Calculated properties

## (112)-oriented spinel Cu2GeO4 surface (space group I41/amd, No. 141), terminated by a half layer of O over a half layer of Cu, a half layer of O and O, from the bulk band edges
r²SCAN results
E_vac − E_VBM: 6.92 eV